{"formula": "Bi₂Ca₄BaO₂", "sg": "Pmm2", "xc": "DFT-r2SCAN", "electron effective mass [m_e]": 0.19}
{"formula": "YFeC2", "sg": "P4/nmm", "case": "on the lattice of LuFeC2", "xc": "OFR2", "magnetic moment [μB/atom]": 0.21}